a-In–Ga–Zn–O with cation ratio In:Ga:Zn = 4:2:3, In atom (neighbours O at 2.15, 2.15, 2.19, 2.23, 2.25 and 2.27 Å; nearest metal Zn at 3.03 Å; 4.32 Å from the defect) at an O vacancy (charge +1; the missing O was bonded to 1 In, 1 Ga and 1 Zn; nearest metals In at 1.5 Å, Zn at 2.1 Å, Zn at 2.8 Å, Ga at 3.2 Å and Ga at 3.4 Å); DFT-r2SCAN (remark: a learned potential made the glass; this form is never the stable one in HSE06); integrated s spin density within the atom's PAW sphere 0.002 electrons; p component of the local spin magnetization in the PAW sphere 0.000 electrons; d contribution to the atomic spin moment inside the PAW sphere 0.001 electrons
a-InGaZnO$_4$ (cooling rate 3 K/ps), In atom (neighbours O at 2.09, 2.14, 2.20, 2.24, 2.27 and 2.58 Å; nearest metal Ga at 3.14 Å; 4.97 Å from the defect) at an O vacancy holding one H (charge 0; as H on metal; the missing O was bonded to 1 In, 1 Ga and 1 Zn; nearest metals Ga at 2.0 Å, In at 2.0 Å, Zn at 2.1 Å, Zn at 2.8 Å and Ga at 3.0 Å); DFT-r2SCAN (remark: a learned potential made the glass; it may ionize in a larger cell; this form is never the stable one in HSE06); integrated s spin density within the atom's PAW sphere 0.005 electrons; p component of the local spin magnetization in the PAW sphere 0.000 electrons; d contribution to the atomic spin moment inside the PAW sphere 0.000 electrons
amorphous In-Ga-Zn oxide (In:Ga:Zn = 1:1:2), H atom (neighbours Ga at 1.61 Å (which has 3 O); nearest O at 2.63 and 2.90 Å) at an O vacancy holding one H (charge 0; as H on metal; the missing O was bonded to 1 In, 1 Ga and 2 Zn; nearest metals Ga at 1.8 Å, Zn at 2.3 Å, In at 2.5 Å, Zn at 2.5 Å and Ga at 3.4 Å); DFT-r2SCAN (remark: a learned potential made the glass; this form is never the stable one in HSE06); integrated s spin density within the atom's PAW sphere 0.011 electrons
amorphous Ga-Zn oxide (Ga:Zn = 1:2), O atom (neighbours Ga at 1.81 Å (which has 4 O), Ga at 1.88 Å (3 O), Zn at 1.93 Å (4 O); 2.65 Å from the defect) at an O vacancy (charge +1; the missing O was bonded to 2 Ga and 2 Zn; nearest metals Ga at 1.7 Å, Zn at 2.4 Å, Zn at 2.7 Å, Ga at 2.9 Å and Zn at 3.3 Å); DFT-r2SCAN (remark: a learned potential made the glass; it may ionize in a larger cell; this form is never the stable one in HSE06); integrated s spin density within the atom's PAW sphere 0.008 electrons; p component of the local spin magnetization in the PAW sphere 0.058 electrons
non-crystalline Ga-Zn oxide of metal composition Ga:Zn = 5:1, Ga atom (neighbours O at 1.86, 1.87 and 1.91 Å; H at 2.18 Å; nearest metal Ga at 3.07 Å; 1.7 Å from the defect) with the most spin in its sphere at an O vacancy holding one H (charge 0; as H on metal; the missing O was bonded to 3 Ga; nearest metals Ga at 1.7 Å, Ga at 1.8 Å, Ga at 2.0 Å, Ga at 3.2 Å and Ga at 3.5 Å); HSE06 on r2SCAN geometries (remark: a learned potential made the glass; this form is never the stable one in HSE06); integrated s spin density within the atom's PAW sphere 0.122 electrons; p component of the local spin magnetization in the PAW sphere 0.090 electrons; d contribution to the atomic spin moment inside the PAW sphere 0.009 electrons
amorphous In-Ga oxide (In:Ga = 1:5), O atom (neighbours Ga at 1.85 Å (which has 4 O), Ga at 2.16 Å (5 O), In at 2.18 Å (4 O), Ga at 2.33 Å (6 O); 2.43 Å from the defect) at an O vacancy holding one H (charge 0; as H on metal; the missing O was bonded to 3 Ga; nearest metals Ga at 1.8 Å, Ga at 2.1 Å, Ga at 2.3 Å, Ga at 3.2 Å and Ga at 3.3 Å); LAK on r2SCAN geometries (remark: a learned potential made the glass; it may ionize in a larger cell; this form is never the stable one in HSE06); integrated s spin density within the atom's PAW sphere 0.008 electrons; p component of the local spin magnetization in the PAW sphere 0.074 electrons
a-In–Ga–Zn–O with cation ratio In:Ga:Zn = 3:1:1, In atom (neighbours O at 2.06, 2.10, 2.11, 2.12 and 2.24 Å; nearest metal In at 3.19 Å; 2.28 Å from the defect) at an O vacancy (charge +1; the missing O was bonded to 4 In; nearest metals In at 2.2 Å, In at 2.2 Å, In at 2.3 Å, In at 2.3 Å and Ga at 3.8 Å); LAK on r2SCAN geometries (remark: a learned potential made the glass; it may ionize in a larger cell; this form is never the stable one in HSE06); integrated s spin density within the atom's PAW sphere 0.002 electrons; p component of the local spin magnetization in the PAW sphere 0.000 electrons; d contribution to the atomic spin moment inside the PAW sphere 0.002 electrons
amorphous In-Ga-Zn oxide (In:Ga:Zn = 1:3:2), Ga atom (neighbours O at 1.81, 1.87, 1.88 and 1.88 Å; nearest metal Zn at 2.89 Å; 3.08 Å from the defect) at interstitial H (charge 0; as H on metal; nearest metals Zn at 1.9 Å, In at 2.2 Å, Ga at 2.2 Å, Ga at 3.1 Å and Ga at 3.3 Å); DFT-r2SCAN (remark: a learned potential made the glass; the structure isn't a minimum in HSE06; this form is never the stable one in HSE06); integrated s spin density within the atom's PAW sphere -0.001 electrons; p component of the local spin magnetization in the PAW sphere -0.003 electrons; d contribution to the atomic spin moment inside the PAW sphere 0.003 electrons